Simulation summary

formula & system & theory & remark & result \\
\hline
amorphous In-Ga-Zn oxide (In:Ga:Zn = 2:3:1) & O atom (bonded to 1 In and 2 Ga; 2.56 Å from the defect) at an O vacancy holding one H (charge +1; as H on metal; the missing O was bonded to 2 In and 1 Ga; nearest metals Ga at 1.9 Å, In at 1.9 Å, In at 2.5 Å, Ga at 2.9 Å and Zn at 3.0 Å) & DFT (r2SCAN) & such values missed their lab check; a learned potential made the glass & ¹⁷O NMR quadrupolar coupling parameter C_Q 6.15 MHz; quadrupole asymmetry parameter η 0.35 \\
amorphous In-Ga oxide (In:Ga = 3:1) & O atom (bonded to 3 In; 3.26 Å from the defect) at interstitial H (charge -1; as a hydroxyl; nearest metals In at 2.5 Å, In at 2.6 Å, In at 2.8 Å, In at 3.0 Å and In at 3.3 Å) & LAK on r2SCAN geometries & such values missed their lab check; a learned potential made the glass; it may ionize in a larger cell; metals trap two of the electrons, and in HSE06 such forms are almost never as stable as charge +1 & ¹⁷O NMR quadrupolar coupling parameter C_Q 3.37 MHz \\
amorphous oxide of In and Zn in the atomic ratio 2:1 & O atom (bonded to 3 In and 1 Zn; 2.78 Å from the defect) at an O vacancy (charge +2; the missing O was bonded to 3 In and 1 Zn; nearest metals In at 2.3 Å, Zn at 2.4 Å, In at 2.7 Å, In at 2.8 Å and In at 3.0 Å) & HSE06 on r2SCAN geometries & such values missed their lab check; a learned potential made the glass; includes a lasting rearrangement of the glass & ¹⁷O NMR quadrupolar coupling parameter C_Q 0.72 MHz \\
amorphous oxide of In and Ga in the atomic ratio 1:5 & O atom (bonded to 3 Ga; 3.13 Å from the defect) at an O vacancy with two H 4.2 and 7.2 Å away (charge +2; as one H on metal and a hydroxyl; the missing O was bonded to 3 Ga; the metals nearest to the vacant site are Ga at 1.9 Å, Ga at 2.2 Å, Ga at 2.3 Å, Ga at 3.0 Å and Ga at 3.0 Å) & DFT (r2SCAN) & such values missed their lab check; a learned potential made the glass & ¹⁷O NMR quadrupolar coupling parameter C_Q 5.23 MHz; quadrupole asymmetry parameter η 0.77 \\
amorphous oxide of Ga and Zn in the atomic ratio 2:1 & O atom (bonded to 2 Ga and 1 Zn; 3.68 Å from the defect) at interstitial H (charge -1; as a hydroxyl; nearest metals Zn at 2.4 Å, Ga at 2.4 Å, Ga at 2.4 Å, Zn at 2.5 Å and Ga at 2.6 Å) & DFT (r2SCAN) & such values missed their lab check; a learned potential made the glass; metals trap two of the electrons; includes a lasting rearrangement of the glass & ¹⁷O NMR quadrupolar coupling parameter C_Q 5.73 MHz; quadrupole asymmetry parameter η 0.39 \\
amorphous oxide of In and Zn in the atomic ratio 1:3 & O atom (bonded to 1 In and 3 Zn at 1.95 to 2.48 Å), defect-free quenched configuration #7 & LAK on r2SCAN geometries & such values missed their lab check; a learned potential made the glass & ¹⁷O NMR quadrupolar coupling parameter C_Q 4.06 MHz \\
amorphous oxide of In and Zn in the atomic ratio 5:1 & O atom (bonded to 3 In and 1 Zn; 2.59 Å from the defect) at an O vacancy holding two H (charge 0; as two H on metals; the missing O was bonded to 2 In and 1 Zn; nearest metals Zn at 2.0 Å, In at 2.2 Å, In at 2.5 Å, Zn at 2.7 Å and In at 3.5 Å) & LAK on r2SCAN geometries & such values missed their lab check; a learned potential made the glass; includes a lasting rearrangement of the glass; the sign means little, as η is near 1 & ¹⁷O NMR quadrupolar coupling parameter C_Q 0.66 MHz \\
amorphous InGaZnO4 of low density (5.24 g/cm³) & O atom (bonded to 2 Ga and 1 Zn; 3.59 Å from the defect) at an O vacancy with one H 2.5 Å away (charge -1; as H on metal; the missing O was bonded to 1 In and 2 Zn; the metals nearest to the vacant site are Zn at 1.2 Å, In at 1.9 Å, Zn at 2.8 Å, Ga at 3.1 Å and Ga at 3.4 Å) & LAK on r2SCAN geometries & such values missed their lab check; a learned potential made the glass; metals trap two of the electrons, and in HSE06 such forms are almost never as stable as charge +1 & ¹⁷O NMR quadrupolar coupling parameter C_Q 4.89 MHz \\
a-InGaZnO (In:Ga:Zn = 1:4:1) & O atom (bonded to 2 In and 1 Ga at 1.85 to 2.13 Å), defect-free quenched configuration #8 & LAK on r2SCAN geometries & such values missed their lab check; a learned potential made the glass & ¹⁷O NMR quadrupolar coupling parameter C_Q 4.52 MHz \\
a-InGaZnO (In:Ga:Zn = 5:1:3) & O atom (bonded to 2 In, 1 Ga and 1 Zn; 2.60 Å from the defect) at an O vacancy holding one H (charge -1; as H on metal; the missing O was bonded to 3 In and 1 Zn; nearest metals In at 1.6 Å, In at 2.0 Å, Zn at 2.1 Å, In at 2.7 Å and In at 3.4 Å) & DFT (r2SCAN) & such values missed their lab check; a learned potential made the glass; it may ionize in a larger cell; metals trap two of the electrons, and in HSE06 such forms are almost never as stable as charge +1 & ¹⁷O NMR quadrupolar coupling parameter C_Q -2.24 MHz; quadrupole asymmetry parameter η 0.52 \\
amorphous In-Ga oxide (In:Ga = 1:2) & O atom (bonded to 1 In and 2 Ga; 3.34 Å from the defect) (the higher in coupling of 2 such) at an O vacancy (charge 0; the missing O was bonded to 3 In and 1 Ga; nearest metals In at 1.7 Å, Ga at 2.1 Å, In at 2.3 Å, In at 2.4 Å and Ga at 3.0 Å) & HSE06 on r2SCAN geometries & such values missed their lab check; a learned potential made the glass & ¹⁷O NMR quadrupolar coupling parameter C_Q -2.61 MHz \\
amorphous oxide of In and Ga in the atomic ratio 1:1 & O atom (bonded to 2 In and 1 Ga; 2.83 Å from the defect) at an O vacancy holding two H (charge 0; as two H on metals; the missing O was bonded to 2 In and 2 Ga; nearest metals Ga at 2.2 Å, Ga at 2.2 Å, In at 2.3 Å, In at 2.8 Å and In at 3.4 Å) & LAK on r2SCAN geometries & such values missed their lab check; a learned potential made the glass & ¹⁷O NMR quadrupolar coupling parameter C_Q 5.16 MHz \\
a-InGaZnO (In:Ga:Zn = 3:2:1) & O atom (bonded to 1 Ga and 3 Zn; 2.98 Å from the defect) at interstitial H (charge +1; as a hydroxyl; nearest metals Ga at 2.4 Å, Zn at 2.5 Å, Ga at 2.8 Å, Zn at 2.9 Å and Ga at 3.1 Å) & DFT (r2SCAN) & such values missed their lab check; a learned potential made the glass & ¹⁷O NMR quadrupolar coupling parameter C_Q -2.08 MHz; quadrupole asymmetry parameter η 0.47 \\
amorphous oxide of In and Ga in the atomic ratio 2:1 & O atom (bonded to 2 In and 2 Ga at 1.85 to 2.34 Å), defect-free quenched configuration #6 & LAK on r2SCAN geometries & such values missed their lab check; a learned potential made the glass & ¹⁷O NMR quadrupolar coupling parameter C_Q 3.30 MHz \\
amorphous Ga2O3 (a-Ga2O3) & O atom (bonded to 3 Ga at 1.82 to 1.94 Å), defect-free quenched configuration #6 & LAK on r2SCAN geometries & such values missed their lab check; a learned potential made the glass & ¹⁷O NMR quadrupolar coupling parameter C_Q 4.97 MHz \\
amorphous oxide of In and Zn in the atomic ratio 1:2 & O atom (bonded to 3 In and 1 Zn at 2.10 to 2.45 Å), defect-free quenched configuration #6 & r2SCAN with semicore states & such values missed their lab check; a learned potential made the glass & ¹⁷O NMR quadrupolar coupling parameter C_Q 3.81 MHz \\
amorphous oxide of Ga and Zn in the atomic ratio 1:1 & O atom (bonded to 1 Ga and 3 Zn at 1.90 to 2.08 Å), defect-free quenched configuration #4 & LAK on r2SCAN geometries & such values missed their lab check; a learned potential made the glass & ¹⁷O NMR quadrupolar coupling parameter C_Q 1.64 MHz \\
a-InGaZnO (In:Ga:Zn = 2:1:3) & O atom (bonded to 1 In, 1 Ga and 2 Zn at 2.04 to 2.13 Å), defect-free quenched configuration #6 & r2SCAN with semicore states & such values missed their lab check; a learned potential made the glass & ¹⁷O NMR quadrupolar coupling parameter C_Q 2.79 MHz \\
amorphous oxide of Ga and Zn in the atomic ratio 1:2 & O atom (bonded to 1 Ga and 3 Zn; 3.29 Å from the defect) at interstitial H (charge -1; as H on metal; nearest metals Zn at 1.7 Å, Zn at 1.8 Å, Zn at 2.7 Å, Zn at 3.0 Å and Zn at 3.3 Å) & HSE06 on r2SCAN geometries & such values missed their lab check; a learned potential made the glass; usually not the lowest form at this charge; includes a lasting rearrangement of the glass & ¹⁷O NMR quadrupolar coupling parameter C_Q 1.99 MHz \\
amorphous In2O3 (a-In2O3) & O atom (bonded to 4 In; 3.13 Å from the defect) at interstitial H (charge -1; as a hydroxyl; nearest metals In at 2.3 Å, In at 2.6 Å, In at 2.7 Å, In at 2.9 Å and In at 3.0 Å) & LAK on r2SCAN geometries & such values missed their lab check; a learned potential made the glass; metals trap two of the electrons, and in HSE06 such forms are almost never as stable as charge +1; includes a lasting rearrangement of the glass & ¹⁷O NMR quadrupolar coupling parameter C_Q 2.96 MHz \\
a-InGaZnO (In:Ga:Zn = 4:1:1) & O atom (bonded to 2 In and 1 Ga; 3.64 Å from the defect) at an O vacancy (charge 0; the missing O was bonded to 4 In; nearest metals In at 1.9 Å, In at 2.2 Å, In at 2.3 Å, In at 2.7 Å and In at 3.9 Å) & LAK on r2SCAN geometries & such values missed their lab check; a learned potential made the glass & ¹⁷O NMR quadrupolar coupling parameter C_Q 5.73 MHz \\
amorphous In-Ga-Zn oxide (In:Ga:Zn = 2:1:2) & O atom (bonded to 2 In and 1 Ga; 3.49 Å from the defect) at an O vacancy holding two H (charge +2; as one H on metal and a hydroxyl; the missing O was bonded to 2 In and 1 Zn; nearest metals In at 1.8 Å, Zn at 2.5 Å, Zn at 2.7 Å, In at 2.8 Å and Zn at 3.2 Å) & HSE06 on r2SCAN geometries & such values missed their lab check; a learned potential made the glass; the structure isn't a minimum in HSE06; includes a lasting rearrangement of the glass & ¹⁷O NMR quadrupolar coupling parameter C_Q 5.65 MHz \\
amorphous oxide of Ga and Zn in the atomic ratio 1:5 & O atom (bonded to 3 Zn; 2.82 Å from the defect) at an O vacancy holding one H (charge +1; as H on metal; the missing O was bonded to 1 Ga and 3 Zn; nearest metals Ga at 1.8 Å, Zn at 2.0 Å, Zn at 2.5 Å, Zn at 2.7 Å and Ga at 3.2 Å) & HSE06 on r2SCAN geometries & such values missed their lab check; a learned potential made the glass & ¹⁷O NMR quadrupolar coupling parameter C_Q 3.76 MHz \\
a-InGaZnO (In:Ga:Zn = 1:2:1) & O atom (bonded to 2 Ga and 2 Zn; 3.63 Å from the defect) at an O vacancy holding two H (charge 0; as two H on metals; the missing O was bonded to 2 In, 1 Ga and 1 Zn; nearest metals Zn at 2.1 Å, In at 2.2 Å, Ga at 2.3 Å, In at 2.4 Å and In at 3.3 Å) & HSE06 on r2SCAN geometries & such values missed their lab check; a learned potential made the glass & ¹⁷O NMR quadrupolar coupling parameter C_Q 1.86 MHz \\